Simulation summary

* Ca3B2N4 in Immm: r²SCANh formation energy from the elements -1.26 eV atom⁻¹ [measured: Ca3B2N4 (phase not stated): formation enthalpy = -1062.1 kJ/mol (298 K, oxide melt solution calorimetry)]
* monoclinic Ca2Ni5O8 in C2/m: r²SCAN+U ρ 5.16 g/cc, energy relative to competing phases 64 meV per atom
* CaCl2-type PtO2: DFT-HSE06 volume per atom 10.6 Å³/atom
* cubic AgBiS2 in Fd-3m: DFT-PBEsol magnetic moment per atom 0.00 μB/atom
* tetragonal Ba3SnRe2O9 in P4/mmm: DFT-r2SCAN largest atomic magnetic moment 1.21 μ_B, μ_0M 0.00 T, energy by which FM order is favored over the best competing order -421 meV per magnetic atom
* cubic Fe7Ga in Fm-3m: DFT-r2SCAN ρ 7.86 g/cc, energy relative to competing phases 67 meV per atom, E_coh 4.44 eV atom⁻¹, D(E_F) 0.64 per eV per atom
* orthorhombic CsKVF7 in Pmmn: DFT-r2SCAN ρ 3.44 g/cc, energy relative to competing phases 31 meV per atom, E_coh 4.28 eV atom⁻¹
* eta-carbide W6Ni6C: DFT-r2SCAN ρ 15.31 g/cc, energy relative to competing phases 3 meV per atom, E_coh 6.48 eV atom⁻¹, D(E_F) 0.83 per eV per atom
* ReGaGe in I4mm: DFT-r2SCAN volume per atom 14.4 Å³/atom
* orthorhombic KBiFe2O5 in Pbcn: r²SCAN+rVV10 volume per atom 14.7 Å³/atom
* rhombohedral Co5S6 in R-3: DFT-r2SCAN ρ 5.27 g/cc, E_coh 4.20 eV atom⁻¹, D(E_F) 0.058 per eV per atom
* CsBF4 in I-42m: DFT-HSE06 calculated energy gap 9.56 eV
* orthorhombic ReBr2Cl2 in Fdd2: a study of an altermagnet's splitting in HSE06 (with r²SCAN+rVV10's k-mesh correction) mean altermagnetic spin-splitting energy calculated with the HSE06 hybrid functional 0.054 eV
* orthorhombic Tl2Ca2O5 in Cmc2_1: DFT-r2SCAN magnetic moment per atom 0.00 μB/atom
* orthorhombic LiPaO3 in Pnma: DFT-r2SCAN formation energy from the elements -3.36 eV atom⁻¹
* orthorhombic BiSeBr in Pnma: DD-r²SCANH with spin-orbit coupling calculated energy gap 1.66 eV [measured: optical gap = 1.54 eV (light polarised E perpendicular to c)]